crystal & space group & system & theory & remark & result \\
\hline
tetragonal Nb$_2$ZrPb$_3$O$_9$ & #123 & - & SevenNet-l3i5 (machine-learned potential) & without LO-TO splitting & highest Γ-point phonon frequency 567 cm-1 \\
orthorhombic TiGeSi$_2$O$_8$ & #71 & +2% biaxial strain in the (100) plane & rigid-ion Morse (force field) & - & strain energy E$_s$ 9.543 meV per atom; mean in-plane stress σ$_∥$ (positive = tensile) 7.913 GPa \\